Calculated properties

[r2SCAN] CaNbNO2 (P4mm) (remark: without LO-TO splitting): highest zone-center phonon = 864 cm-1